DFT results

formula  space group  system  functional  result
La2TiPt3Si4  P-4m2  -  DFT (r2SCAN)  Pt–Si nearest-neighbor distance 2.44 Å; Ti–Si nearest-neighbor distance 2.57 Å; La–Si nearest-neighbor distance 3.24 Å
Na2PmDyTe4  P2/m  -  r2SCAN+rVV10  hole effective mass along the a axis 0.39 m₀; b-axis hole mass m_h,b 0.40 m₀; m_h* (⊥ ab plane) 2.1 m₀
LaCo₂Cu  Pmmn  -  DFT (r2SCAN)  electron occupation of the 5d subshell per lanthanum atom 2.4; mean energy of the filled lanthanum 5d states measured from the Fermi level -2.18 eV; electron occupation of the 4f subshell per lanthanum atom 0.2; mean energy of the filled lanthanum 4f states measured from the Fermi level -1.77 eV; electron occupation of the 3d subshell per cobalt atom 7.8; mean energy of the filled cobalt 3d states measured from the Fermi level -2.36 eV
C16H15NO3S  P-1  -  hybrid DFT (HSE06)  calculated minimum direct band gap 3.93 eV; calculated E_g (with SOC) 3.88 eV
Ti₂FeCo  Fm-3m  -  DFT (r2SCAN)  magnetic polarization J 0.21 T; spin polarization at the Fermi level 56 %
Ba2Pd4In3Bi  P-4m2  -  DFT (r2SCAN)  average net Bader charge per Ba atom 1.30 e; average net Bader charge per Pd atom -0.82 e; average net Bader charge per In atom 0.27 e; average net Bader charge per Bi atom -0.09 e
Y₆Au₂S  P2₁/c  -  DFT (r2SCAN)  total spin moment (SOC included) 1.40 μB per formula unit
SrIn₅Al  P4/mmm  -  DFT (r2SCAN)  ρ × λ (worst axis) 14.1 ×10⁻¹⁶ Ω m²
Mg2Rh5AuB2  P4/mbm  -  DFT (r2SCAN)  Fermi-level DOS projected onto Rh 4d orbitals (per eV per Rh atom) 0.58; Fermi-level DOS projected onto Au 5d orbitals (per eV per Au atom) 0.24; Fermi-level DOS projected onto B 2p orbitals (per eV per B atom) 0.14
BaCaPd  P2₁/m  -  DFT (r2SCAN)  reflectance at 450 nm 36 %; reflectance at 550 nm 51 %; reflectance at 633 nm 53 %; reflectance at 650 nm 55 %
Cs₂YbBrCl₃  I4mm  -  r2SCAN shifted to the HSE06 gap+SOC  refractive index at 589 nm (E ⊥ c) 1.74; n (E ∥ c, λ = 589 nm) 1.70
CaAl₂O₄ (calcium monoaluminate)  P2₁  -  r2SCAN shifted to the HSE06 gap  threshold energy for direct absorption of 1 per micrometer 6.58 eV; calculated absorption onset relative to the band gap 0.57 eV; threshold energy for direct absorption of 10 per micrometer 7.25 eV; direct optical absorption coefficient α at λ = 589 nm 0.00 per μm; photovoltaic efficiency limit of a 0.5 μm film from direct optical transitions 0.0 %
Sr2PdZn5  Cmcm  -  DFT (r2SCAN)  volume-normalized absorption cross section of a small nanosphere in water (400–700 nm) 20 μm²/μm³; volume-normalized absorption cross section of a small nanosphere in water (700–1350 nm) 3.7 μm²/μm³
Nb₁₂SnSb₃  Pmmm  119Sn Mössbauer parameters  DFT (r2SCAN)  Sn isomer shift δ (vs. CaSnO₃ or SnO₂) 1.38 mm/s; nuclear quadrupole splitting of Sn -0.06 mm/s; main component V_zz of the EFG tensor at Sn 0.68 ×10²¹ V/m²; Sn quadrupolar asymmetry parameter η_Q 0.51
BaU2S5  P21/c  -  r2SCAN shifted to the HSE06 gap  n(0) 2.73; ε_inf 7.48; optical constant n at 589 nm 3.04; static electronic birefringence 0.156; Δn at 589 nm 0.252; threshold energy for direct absorption of 1 per micrometer 1.82 eV
C₁₀H₂₀ClNO₃  Cc  -  r2SCAN+rVV10  H–O nearest-neighbor distance 0.98 Å; C–H nearest-neighbor distance 1.08 Å; C–O nearest-neighbor distance 1.21 Å; C–N nearest-neighbor distance 1.49 Å; H–Cl nearest-neighbor distance 1.96 Å